Computed values

hybrid DFT (HSE06) gives tetragonal Sr$_{2}$Ca$_{2}$SbAsO [No. 107] a calculated band gap of 1.57 eV. hybrid DFT (HSE06) predicts that trigonal NaCuMnCl$_{6}$ [No. 149] has a calculated band gap of 0.59 eV. hybrid DFT (HSE06) gives monoclinic CsK$_{2}$Mn$_{3}$(P$_{2}$O$_{7}$)$_{2}$Cl [No. 13] a calculated band gap of 5.12 eV. r2SCAN+rVV10 gives monoclinic Na$_{3}$Ho$_{2}$SbSe$_{6}$ [No. 12] (remark: 4f levels left out) a calculated band gap of 2.40 eV. r2SCAN+rVV10 predicts that rhombohedral Na$_{4}$CeY$_{3}$Se$_{8}$ [No. 166] has a calculated band gap of 0.78 eV. hybrid DFT (HSE06) predicts that LiBaZr2F11 [I4/m] has a calculated band gap of 8.30 eV. hybrid DFT (HSE06) predicts that YBS3O12 [C2/c] has a calculated band gap of 7.57 eV. hybrid DFT (HSE06) gives monoclinic NiV$_{2}$Te$_{6}$ [No. 12] a calculated band gap of 0.00 eV.